{"formula": "TiBi2", "sg": "#140", "xc": "MACE-MPA-0 (machine-learned potential)", "C44 [GPa]": 24.70, "Poisson's ratio from the Hill-averaged bulk and shear moduli": 0.278, "isotropic aggregate VP [km/s]": 3.244, "transverse wave speed cT in a polycrystalline solid [km/s]": 1.798, "Debye temperature ΘD from the average sound velocity [K]": 205.3}
{"formula": "TiMoC", "sg": "#109", "xc": "PET-OMat-S (machine-learned potential)", "C44 [GPa]": 50.51, "Poisson's ratio from the Hill-averaged bulk and shear moduli": 0.377, "isotropic aggregate VP [km/s]": 6.344, "transverse wave speed cT in a polycrystalline solid [km/s]": 2.816, "Debye temperature ΘD from the average sound velocity [K]": 403.1}
{"formula": "YVN2", "sg": "#194", "xc": "MACE-MPA-0 (machine-learned potential)", "C44 [GPa]": 38.80, "Poisson's ratio from the Hill-averaged bulk and shear moduli": 0.316, "isotropic aggregate VP [km/s]": 6.420, "transverse wave speed cT in a polycrystalline solid [km/s]": 3.332, "Debye temperature ΘD from the average sound velocity [K]": 495.8}
{"formula": "ZrMn6AlIn3Sn2", "sg": "P-6m2", "xc": "PET-OMat-S (machine-learned potential)", "C44 [GPa]": 44.31, "Γ-point frequency of the computational cell's topmost phonon branch [cm^-1]": 323.3, "energy relative to the composition-weighted average of ZrMn6AlSn5 and ZrMn6AlIn5 in their P-6m2 forms [meV/atom]": 20.63, "Poisson's ratio from the Hill-averaged bulk and shear moduli": 0.230, "isotropic aggregate VP [km/s]": 4.503, "transverse wave speed cT in a polycrystalline solid [km/s]": 2.666}
{"formula": "Ca2Pd6Sn", "sg": "#164", "xc": "PET-MAD-S 1.6 (machine-learned potential)", "C44 [GPa]": 17.39, "Poisson's ratio from the Hill-averaged bulk and shear moduli": 0.392, "isotropic aggregate VP [km/s]": 4.051, "transverse wave speed cT in a polycrystalline solid [km/s]": 1.705, "Debye temperature ΘD from the average sound velocity [K]": 215.1}
{"formula": "LiSn3BiTe5", "sg": "R3m", "xc": "PET-OMAD-S (machine-learned potential)", "C44 [GPa]": 25.23, "Poisson's ratio from the Hill-averaged bulk and shear moduli": 0.282, "isotropic aggregate VP [km/s]": 2.885, "transverse wave speed cT in a polycrystalline solid [km/s]": 1.589, "Debye temperature ΘD from the average sound velocity [K]": 169.5}
{"formula": "ordered In0.875Ga0.125Se", "sg": "#160", "xc": "rVV10", "C44 [GPa]": 9.56, "Poisson's ratio from the Hill-averaged bulk and shear moduli": 0.287}
{"formula": "Co6BPb2", "sg": "#225", "xc": "DFT-PBEsol", "C44 [GPa]": 92.41, "max. atomic spin moment ms [μB]": 0.544, "Poisson's ratio from the Hill-averaged bulk and shear moduli": 0.318, "isotropic aggregate VP [km/s]": 5.028, "transverse wave speed cT in a polycrystalline solid [km/s]": 2.598, "Debye temperature ΘD from the average sound velocity [K]": 377.3}
{"formula": "Pt5Pd3", "sg": "#123", "xc": "MACE-MPA-0 (machine-learned potential)", "C44 [GPa]": 77.73, "Poisson's ratio from the Hill-averaged bulk and shear moduli": 0.376, "isotropic aggregate VP [km/s]": 4.106, "transverse wave speed cT in a polycrystalline solid [km/s]": 1.832, "Debye temperature ΘD from the average sound velocity [K]": 246.7}
{"formula": "CrRuIrGa", "sg": "#216", "xc": "DFT-r2SCAN", "remark": "not the ground state", "C44 [GPa]": 163.9, "max. atomic spin moment ms [μB]": 2.334, "Poisson's ratio from the Hill-averaged bulk and shear moduli": 0.269, "isotropic aggregate VP [km/s]": 5.817, "transverse wave speed cT in a polycrystalline solid [km/s]": 3.268, "Debye temperature ΘD from the average sound velocity [K]": 455.1}
{"formula": "CsHBr2", "sg": "#140", "xc": "PET-MAD-S 1.6 (machine-learned potential)", "C44 [GPa]": 6.00, "Γ-point frequency of the computational cell's topmost phonon branch [cm^-1]": 822.1, "Poisson's ratio from the Hill-averaged bulk and shear moduli": 0.280, "isotropic aggregate VP [km/s]": 2.332, "transverse wave speed cT in a polycrystalline solid [km/s]": 1.288, "Debye temperature ΘD from the average sound velocity [K]": 131.2}
{"formula": "Ba2CaAu", "sg": "#160", "xc": "PET-MAD-S 1.6 (machine-learned potential)", "C44 [GPa]": 4.94, "Poisson's ratio from the Hill-averaged bulk and shear moduli": 0.332, "isotropic aggregate VP [km/s]": 2.093, "transverse wave speed cT in a polycrystalline solid [km/s]": 1.050, "Debye temperature ΘD from the average sound velocity [K]": 96.92}
{"formula": "stannite AZTS", "xc": "MACE-MPA-0 (machine-learned potential)", "C44 [GPa]": 24.53, "Poisson's ratio from the Hill-averaged bulk and shear moduli": 0.355, "isotropic aggregate VP [km/s]": 4.004, "transverse wave speed cT in a polycrystalline solid [km/s]": 1.899, "Debye temperature ΘD from the average sound velocity [K]": 221.7}
{"formula": "Li2TlAsS4", "sg": "#121", "xc": "DFT-r2SCAN", "C44 [GPa]": 12.33, "Poisson's ratio from the Hill-averaged bulk and shear moduli": 0.299, "isotropic aggregate VP [km/s]": 3.596, "transverse wave speed cT in a polycrystalline solid [km/s]": 1.925, "Debye temperature ΘD from the average sound velocity [K]": 226.0}
{"formula": "Nb4NiAs", "sg": "#124", "xc": "MACE-MPA-0 (machine-learned potential)", "C44 [GPa]": 78.40, "Poisson's ratio from the Hill-averaged bulk and shear moduli": 0.347, "isotropic aggregate VP [km/s]": 5.762, "transverse wave speed cT in a polycrystalline solid [km/s]": 2.791, "Debye temperature ΘD from the average sound velocity [K]": 366.9}
{"formula": "Co2PtPd", "sg": "#123", "xc": "SevenNet-l3i5 (machine-learned potential)", "C44 [GPa]": 99.49, "Poisson's ratio from the Hill-averaged bulk and shear moduli": 0.317, "isotropic aggregate VP [km/s]": 4.778, "transverse wave speed cT in a polycrystalline solid [km/s]": 2.476, "Debye temperature ΘD from the average sound velocity [K]": 346.3}